{"formula": "Br9Cs3NaPu2", "sg": "#164", "xc": "r²SCAN+rVV10", "site moments (Pu) [μB]": 5.14}
{"formula": "Cs2PaS6Sc2", "sg": "#12", "xc": "r²SCAN+rVV10", "site moments (Pa) [μB]": 0.88}
{"formula": "AgBaCl6Mn", "sg": "#163", "xc": "r²SCAN+U+rVV10", "site moments (Ag) [μB]": -0.20, "site moments (Mn) [μB]": 4.16, "site moments (Cl) [μB]": -0.04}
{"formula": "Ag2CrF7", "sg": "#15", "xc": "r²SCAN+U", "site moments (Ag) [μB]": -0.32, "site moments (Cr) [μB]": 1.70}
{"formula": "Au7V", "sg": "#225", "xc": "r2SCAN meta-GGA", "site moments (V) [μB]": 2.70}
{"formula": "Li3PaPu2Te6", "sg": "C2/m", "xc": "r²SCAN+rVV10", "site moments (Pa) [μB]": 1.17, "site moments (Pu) [μB]": 5.19}
{"formula": "Ge2SbY5", "sg": "#140", "xc": "r2SCAN meta-GGA", "site moments (Ge) [μB]": -0.04, "site moments (Sb) [μB]": -0.05}
{"formula": "CrO7V2", "sg": "#205", "xc": "r²SCAN+U", "site moments (Cr) [μB]": 1.68, "site moments (V) [μB]": 0.07}